formula	system	method	remark	harmonic vibrational frequency [cm⁻¹]	harmonic vibrational frequency upon H-to-D isotopic substitution [cm⁻¹]
bare Si(001) slab with the (2×1) reconstruction	band of the torsion of SiH2 bonded to Si (mixed with the motion of the slab's own bonds; the lower in wavenumber of 2 such; one mode per cell) at the reacting site after the step Si2H6(g) → Si2H5* + H* (at the two atoms of one dimer (bare Si and bare Ge)), cell area 2.4 nm²	r2SCAN+rVV10	the product may have lower forms; less sure, as it couples to atoms that were held	322	245